crystal; system; theory; remark; ¹³⁹La Fermi contact hyperfine coupling [MHz]; lanthanum-139 axial hyperfine parameter b (with A∥ = a + 2b) [MHz]
A-type La2O3; nitrogen substituting for oxygen complexed with an interstitial hydrogen atom (N_O–H_i), charge +1, spin 1/2, on the O site with 6 La at a mean 2.73 Å, about C1 symmetry, nucleus: La with 6 O at 2.30 to 2.78 Å and 1 N at 2.78 Å, 2.78 Å from the atom with the most spin; DD-PBE0 on HSE06 geometries; "this charge is never the stable one; the isotropic part lacks core polarization"; 13.0; 19.9